Relaxed structures from a DFT study of As on Ga's site in GaAlSb2 (P-4m2)

They can include metastable forms and reference structures, such as a clean host or a free molecule. Learned potentials proposed many of the starting structures, and made any amorphous part.

A periodic cell (Al12AsGa11Sb24, charge +1, net moment 1 μB), relaxed in HSE06:
48
Lattice="-4.3383 -8.6766 -6.1288 4.3383 -8.6766 6.1288 -8.6766 4.3383 6.1288" pbc="T T T"
As -4.331 -8.661 -6.112
Al -6.546 -6.511 -3.047
Sb -2.18 -13.002 -1.53
Sb -6.506 -8.674 -1.528
Sb -2.163 -8.669 -1.523
Sb -6.51 -4.333 -1.537
Sb -2.183 -4.34 -1.536
Ga -4.347 -12.999 0.001
Ga -4.335 -8.674 0.003
Ga -8.661 -4.336 0.032
Ga -4.346 -4.349 0.003
Sb -4.335 -10.84 1.528
Sb 0.008 -10.827 1.538
Sb -8.67 -6.514 1.523
Sb -4.332 -6.511 1.525
Sb 0.008 -6.507 1.534
Sb -8.669 -2.155 1.522
Sb -4.349 -2.181 1.519
Sb -0.016 -15.07 1.564
Sb -0.007 -2.256 1.561
Al -6.519 -10.811 3.045
Al -2.168 -10.842 3.065
Al -10.818 -6.489 3.075
Al -6.5 -6.501 3.056
Al -2.166 -6.497 3.06
Al -10.824 -2.177 3.069
Al -6.509 -2.176 3.065
Al -2.205 -2.156 3.073
Sb -6.441 -13.015 4.539
Sb -6.496 -8.664 4.587
Sb -2.16 -8.67 4.582
Sb 2.114 -8.668 4.562
Sb -6.506 -4.341 4.588
Sb -2.163 -4.332 4.588
Sb -6.502 -0.009 4.59
Ga -4.329 -8.674 6.116
Ga -8.671 -8.619 6.093
Ga -8.66 -4.328 6.132
Ga -4.338 -4.333 6.112
Ga -8.677 -0.03 6.094
Ga -4.34 0.003 6.124
Ga -0.023 -8.673 6.165
Sb -4.338 -6.504 7.631
Sb -4.334 -2.17 7.636
Sb -0.01 -6.488 7.653
Al -6.484 -6.529 9.181
Al -2.189 -6.539 9.174
Al -6.483 -2.132 9.18

A periodic cell (Al12AsGa11Sb24), relaxed in HSE06:
48
Lattice="-4.3383 -8.6766 -6.1288 4.3383 -8.6766 6.1288 -8.6766 4.3383 6.1288" pbc="T T T"
Al -2.171 -10.865 -3.054
Al -2.171 -6.479 -3.052
Al -6.53 -6.486 -3.049
Sb -2.155 -8.67 -1.559
Sb -2.18 -13.03 -1.517
Sb -6.498 -8.674 -1.549
Sb -6.512 -4.329 -1.514
Sb -2.165 -4.326 -1.51
Ga -0.012 -12.977 -0.017
Ga -4.319 -8.671 -0.022
As -12.988 -4.335 0.027
Ga -8.669 -4.331 0.027
Ga -4.336 -4.342 0.01
Sb -4.335 -10.828 1.511
Sb 0.008 -10.833 1.522
Sb -8.684 -6.516 1.526
Sb -4.335 -6.516 1.521
Sb 0.001 -6.522 1.523
Sb -8.686 -2.154 1.535
Sb -4.341 -2.172 1.524
Sb -0.02 -15.042 1.58
Sb -0.017 -2.302 1.574
Al -6.502 -10.822 3.041
Al -2.167 -10.854 3.057
Al -6.507 -6.507 3.056
Al -2.168 -6.505 3.063
Al -6.508 -2.172 3.062
Al -2.189 -2.185 3.079
Sb -6.412 -13.02 4.507
Sb 2.122 -8.684 4.548
Sb -6.514 -8.673 4.589
Sb -2.169 -8.683 4.582
Sb -6.503 -4.342 4.589
Sb -2.185 -4.346 4.607
Sb -6.503 -0.007 4.593
Ga -4.34 -8.683 6.11
Ga -0.003 -8.681 6.131
Ga -8.668 -4.337 6.127
Ga -4.345 -4.345 6.141
Ga -0.015 -4.333 6.136
Ga -8.672 -0.033 6.113
Ga -4.329 -0.001 6.118
Sb -4.343 -6.525 7.645
Sb 0.001 -6.513 7.645
Sb -4.336 -2.166 7.648
Al -6.5 -6.531 9.18
Al -2.169 -6.534 9.17
Al -6.503 -2.158 9.182

A periodic cell (Al12AsGa11Sb24, charge -1, net moment 1 μB), relaxed in HSE06:
48
Lattice="-4.3383 -8.6766 -6.1288 4.3383 -8.6766 6.1288 -8.6766 4.3383 6.1288" pbc="T T T"
Al -2.199 -10.88 -3.068
Al -6.544 -6.484 -3.056
Al -2.184 -6.456 -3.053
Sb -2.166 -8.67 -1.592
Sb -2.198 -13.049 -1.542
Sb -6.504 -8.675 -1.548
Sb -6.49 -4.33 -1.516
Sb -2.162 -4.302 -1.518
Ga -0.046 -12.98 -0.034
Ga -4.309 -8.665 -0.035
Ga -0.014 -8.673 -0.013
Ga -0.014 -4.369 -0.008
Ga -8.655 -4.326 -0.002
Ga -4.32 -4.333 0.01
As -12.632 -4.321 0.264
Sb -4.329 -10.824 1.495
Sb -0.007 -10.834 1.491
Sb -8.705 -6.511 1.51
Sb -4.346 -6.51 1.517
Sb -0.004 -6.523 1.508
Sb -8.713 -2.154 1.514
Sb -4.357 -2.157 1.512
Sb -0.021 -15.001 1.606
Sb -0.05 -2.342 1.613
Al -6.507 -10.818 3.006
Al -6.527 -6.507 3.049
Al -6.531 -2.164 3.046
Al -2.163 -10.85 3.051
Al 2.126 -10.811 3.078
Al 2.137 -6.569 3.088
Al -2.171 -6.509 3.058
Al -2.221 -2.203 3.091
Sb -6.357 -13.001 4.461
Sb -6.538 -8.679 4.579
Sb -2.161 -8.683 4.587
Sb 2.265 -8.697 4.637
Sb -2.211 -4.359 4.626
Sb -6.514 -4.335 4.582
Sb -6.523 0 4.587
Ga -4.352 -8.678 6.097
Ga 0.058 -8.685 6.064
Ga -0.017 -4.342 6.134
Ga -4.344 -0.005 6.112
Ga -4.366 -4.362 6.161
Sb -0.011 -6.535 7.624
Sb -4.375 -2.167 7.649
Sb -4.384 -6.541 7.663
Al -2.178 -6.526 9.152

A periodic cell (Al12AsGa11Sb24, charge -2), relaxed in HSE06:
48
Lattice="-4.3383 -8.6766 -6.1288 4.3383 -8.6766 6.1288 -8.6766 4.3383 6.1288" pbc="T T T"
Al -6.391 -6.448 -3.144
Al -2.311 -6.442 -3.144
Al -2.192 -10.863 -3.035
Sb -6.5 -8.608 -1.552
Sb -2.137 -8.619 -1.611
Sb -2.142 -13.018 -1.49
Sb -2.156 -4.351 -1.521
Sb -6.489 -4.329 -1.522
Ga -4.286 -8.647 -0.068
Ga -4.341 -13.024 0.026
Ga -0.012 -8.754 0.001
Ga -8.668 -8.646 -0.008
Ga -0.019 -4.416 0.026
Ga -8.643 -4.264 0.015
Ga -4.316 -4.323 0
Ga -0.033 -13.159 0.133
Sb -0.01 -15.458 1.343
Sb 0.016 -10.91 1.505
Sb -4.301 -10.789 1.483
Sb 0.009 -6.605 1.518
Sb -8.697 -6.471 1.524
Sb -4.34 -6.5 1.515
Sb -4.35 -2.158 1.532
Sb -8.712 -2.104 1.557
Sb -0.083 -2.444 1.709
Al -6.461 -10.704 3.008
Al -2.146 -10.837 3.062
Al 2.161 -10.847 3.097
Al -6.517 -6.47 3.073
Al -2.164 -6.498 3.064
Al 2.168 -6.491 3.087
Al -6.522 -2.114 3.078
Al -2.24 -2.172 3.152
Sb -6.288 -12.864 4.429
Sb -2.163 -8.667 4.6
Sb 2.11 -8.682 4.555
Sb -6.563 -8.619 4.631
Sb -2.211 -4.351 4.65
Sb -6.503 -4.3 4.605
Sb -6.524 0.05 4.621
As -8.583 3.444 5.598
Ga -4.347 -8.644 6.104
Ga 0.017 -8.635 6.158
Ga -4.357 -4.353 6.19
Sb -4.353 -6.52 7.694
Sb -0.007 -6.502 7.709
Sb -4.339 -2.134 7.662
Al -2.206 -6.426 9.26

A periodic cell (Al12AsGa11Sb24, charge +2), relaxed in DD-RSH-CAM:
48
Lattice="-4.3383 -8.6766 -6.1288 4.3383 -8.6766 6.1288 -8.6766 4.3383 6.1288" pbc="T T T"
Al -6.551 -6.548 -3.055
Sb -6.51 -4.353 -1.568
Sb -2.207 -4.369 -1.564
Sb -2.185 -12.989 -1.544
Sb -6.511 -8.678 -1.512
Sb -2.18 -8.686 -1.496
Ga -4.345 -12.999 0.001
Ga -4.355 -8.687 0.035
Ga -8.649 -4.353 0.04
Ga -4.361 -4.365 0
Sb -0.001 -15.164 1.527
Sb -8.66 -6.523 1.531
Sb -4.332 -6.512 1.536
Sb 0.008 -6.509 1.548
Sb -8.658 -2.166 1.514
Sb -4.353 -2.196 1.525
Sb -0.005 -2.197 1.534
Sb -4.339 -10.864 1.556
Sb 0.005 -10.844 1.552
Al -6.54 -10.797 3.051
Al -2.168 -10.841 3.075
Al -10.799 -6.466 3.072
Al -6.494 -6.492 3.063
Al -2.167 -6.497 3.062
Al -10.797 -2.228 3.067
Al -6.511 -2.18 3.069
Al -2.217 -2.131 3.072
Sb -6.474 -13.01 4.572
Sb -6.477 -8.659 4.584
Sb -2.142 -8.666 4.58
Sb 2.124 -8.672 4.578
Sb -6.511 -4.338 4.589
Sb -2.144 -4.323 4.565
Sb -6.507 -0.011 4.585
Ga -4.314 -8.675 6.124
Ga -8.657 -8.634 6.072
Ga -8.661 -4.339 6.137
Ga -4.331 -4.325 6.089
Ga -8.69 -0.04 6.073
Ga -4.353 0.002 6.129
Ga -0.035 -8.677 6.201
Sb -4.332 -6.491 7.621
Sb -4.336 -2.175 7.631
Sb -0.019 -6.479 7.668
Al -6.47 -6.547 9.177
Al -2.208 -6.546 9.182
Al -6.472 -2.12 9.178
As -4.344 -4.341 12.244

A periodic cell (Al12AsGa11Sb24, charge +1, net moment 1 μB), relaxed in DD-RSH-CAM:
48
Lattice="-4.3383 -8.6766 -6.1288 4.3383 -8.6766 6.1288 -8.6766 4.3383 6.1288" pbc="T T T"
Al -6.542 -6.511 -3.052
Sb -2.18 -12.998 -1.534
Sb -6.502 -8.672 -1.535
Sb -2.168 -8.671 -1.53
Sb -6.516 -4.335 -1.544
Sb -2.183 -4.341 -1.538
Ga -4.349 -12.999 0.002
Ga -4.336 -8.673 0.006
As -13.007 -4.33 0.006
Ga -8.663 -4.338 0.033
Ga -4.35 -4.346 0.002
Sb -4.335 -10.842 1.535
Sb 0.009 -10.829 1.541
Sb -8.668 -6.517 1.529
Sb -4.332 -6.507 1.528
Sb 0.01 -6.508 1.539
Sb -8.673 -2.156 1.524
Sb -4.347 -2.179 1.526
Sb -0.01 -15.094 1.56
Sb -0.01 -2.24 1.556
Al -6.52 -10.81 3.045
Al -2.167 -10.841 3.066
Al -10.821 -6.486 3.07
Al -6.498 -6.5 3.059
Al -2.166 -6.498 3.06
Al -10.822 -2.177 3.072
Al -6.511 -2.175 3.063
Al -2.203 -2.154 3.074
Sb -6.45 -13.012 4.542
Sb -6.497 -8.665 4.585
Sb -2.155 -8.669 4.58
Sb 2.126 -8.67 4.564
Sb -6.506 -4.338 4.585
Sb -2.166 -4.332 4.582
Sb -6.502 -0.009 4.585
Ga -4.327 -8.674 6.116
Ga -8.671 -8.629 6.095
Ga -8.663 -4.329 6.131
Ga -4.338 -4.332 6.113
Ga -8.677 -0.028 6.094
Ga -4.338 0.003 6.122
Ga -0.019 -8.672 6.166
Sb -4.338 -6.504 7.636
Sb -4.336 -2.167 7.641
Sb -0.012 -6.488 7.66
Al -6.483 -6.531 9.182
Al -2.192 -6.537 9.179
Al -6.483 -2.131 9.184

A periodic cell (Al12AsGa11Sb24), relaxed in DD-RSH-CAM:
48
Lattice="-4.3383 -8.6766 -6.1288 4.3383 -8.6766 6.1288 -8.6766 4.3383 6.1288" pbc="T T T"
Al -2.171 -10.86 -3.059
Al -2.169 -6.482 -3.053
Al -6.53 -6.488 -3.049
Sb -6.497 -8.674 -1.553
Sb -2.158 -8.672 -1.563
Sb -2.177 -13.022 -1.524
Sb -6.517 -4.329 -1.519
Sb -2.164 -4.328 -1.517
Ga -0.01 -12.986 -0.014
Ga -4.32 -8.669 -0.022
As -12.989 -4.335 0.022
Ga -8.676 -4.332 0.026
Ga -4.337 -4.341 0.006
Sb -4.331 -10.829 1.515
Sb 0.008 -10.835 1.526
Sb -8.681 -6.518 1.53
Sb -4.336 -6.512 1.525
Sb 0.006 -6.523 1.529
Sb -8.687 -2.154 1.534
Sb -4.344 -2.174 1.529
Sb -0.019 -15.058 1.585
Sb -0.02 -2.289 1.577
Al -6.502 -10.824 3.038
Al -2.166 -10.852 3.059
Al -6.506 -6.508 3.058
Al -2.167 -6.506 3.061
Al -6.512 -2.172 3.062
Al -2.192 -2.183 3.079
Sb -6.422 -13.017 4.505
Sb 2.132 -8.683 4.55
Sb -6.514 -8.676 4.585
Sb -2.164 -8.681 4.58
Sb -6.503 -4.34 4.585
Sb -2.188 -4.347 4.601
Sb -6.503 -0.008 4.589
Ga -4.338 -8.681 6.109
Ga 0.002 -8.681 6.135
Ga -8.669 -4.338 6.126
Ga -4.347 -4.348 6.141
Ga -0.015 -4.333 6.133
Ga -8.671 -0.029 6.117
Ga -4.328 -0.002 6.117
Sb 0 -6.51 7.65
Sb -4.342 -6.527 7.652
Sb -4.338 -2.166 7.65
Al -6.499 -6.53 9.183
Al -2.17 -6.533 9.173
Al -6.499 -2.156 9.188

A periodic cell (Al12AsGa11Sb24, charge -1, net moment 1 μB), relaxed in DD-RSH-CAM:
48
Lattice="-4.3383 -8.6766 -6.1288 4.3383 -8.6766 6.1288 -8.6766 4.3383 6.1288" pbc="T T T"
Al -2.2 -10.878 -3.07
Al -6.547 -6.486 -3.055
Al -2.185 -6.456 -3.054
Sb -2.202 -13.049 -1.55
Sb -6.503 -8.675 -1.553
Sb -2.163 -8.67 -1.6
Sb -6.494 -4.331 -1.521
Sb -2.164 -4.302 -1.524
Ga -0.047 -12.987 -0.038
Ga -4.306 -8.665 -0.036
Ga -0.012 -8.672 -0.012
Ga -0.013 -4.362 -0.011
Ga -8.662 -4.326 0
Ga -4.322 -4.335 0.012
As -12.636 -4.322 0.262
Sb -4.33 -10.823 1.504
Sb -0.004 -10.839 1.495
Sb -8.706 -6.512 1.515
Sb -4.347 -6.512 1.524
Sb -0.002 -6.518 1.514
Sb -8.713 -2.153 1.521
Sb -4.359 -2.155 1.516
Sb -0.024 -15.013 1.608
Sb -0.054 -2.331 1.617
Al -6.511 -10.817 3.006
Al -6.528 -6.507 3.049
Al -6.531 -2.165 3.047
Al -2.162 -10.852 3.051
Al 2.127 -10.809 3.082
Al 2.138 -6.572 3.092
Al -2.17 -6.508 3.058
Al -2.225 -2.2 3.091
Sb -6.367 -13.001 4.455
Sb -6.536 -8.679 4.573
Sb -2.153 -8.683 4.582
Sb 2.288 -8.698 4.64
Sb -2.21 -4.357 4.62
Sb -6.512 -4.335 4.577
Sb -6.522 0.001 4.58
Ga -4.349 -8.678 6.095
Ga 0.069 -8.684 6.062
Ga -0.018 -4.341 6.137
Ga -4.343 -0.007 6.112
Ga -4.365 -4.363 6.163
Sb -0.013 -6.535 7.631
Sb -4.387 -6.543 7.668
Sb -4.377 -2.167 7.656
Al -2.183 -6.525 9.152

A periodic cell (Al12AsGa11Sb24, charge -2), relaxed in DD-RSH-CAM:
48
Lattice="-4.3383 -8.6766 -6.1288 4.3383 -8.6766 6.1288 -8.6766 4.3383 6.1288" pbc="T T T"
Al -6.383 -6.446 -3.152
Al -2.323 -6.442 -3.155
Al -2.191 -10.857 -3.033
Sb -6.5 -8.6 -1.56
Sb -2.134 -8.61 -1.62
Sb -2.139 -13.014 -1.493
Sb -2.157 -4.355 -1.531
Sb -6.494 -4.332 -1.528
Ga -4.284 -8.649 -0.071
Ga -4.34 -13.026 0.028
Ga -0.011 -8.756 0.001
Ga -8.667 -8.646 -0.009
Ga -0.019 -4.408 0.024
Ga -8.649 -4.262 0.02
Ga -4.316 -4.325 -0.001
Ga -0.033 -13.178 0.14
Sb -0.014 -15.498 1.329
Sb 0.018 -10.918 1.51
Sb -4.303 -10.79 1.491
Sb 0.011 -6.601 1.522
Sb -8.698 -6.472 1.53
Sb -4.341 -6.503 1.521
Sb -4.352 -2.159 1.536
Sb -8.717 -2.1 1.567
Sb -0.086 -2.432 1.72
Al -6.466 -10.696 3.009
Al -2.144 -10.839 3.062
Al 2.163 -10.845 3.102
Al -6.517 -6.469 3.074
Al -2.163 -6.495 3.063
Al 2.171 -6.486 3.089
Al -6.522 -2.114 3.079
Al -2.246 -2.165 3.155
Sb -6.299 -12.857 4.426
Sb -2.157 -8.667 4.593
Sb 2.127 -8.676 4.557
Sb -6.568 -8.615 4.631
Sb -6.5 -4.298 4.6
Sb -2.21 -4.348 4.643
Sb -6.524 0.051 4.614
As -8.575 3.432 5.592
Ga -4.346 -8.646 6.101
Ga 0.025 -8.633 6.161
Ga -4.355 -4.356 6.192
Sb -4.355 -6.525 7.702
Sb -0.007 -6.501 7.722
Sb -4.341 -2.134 7.666
Al -2.209 -6.425 9.261
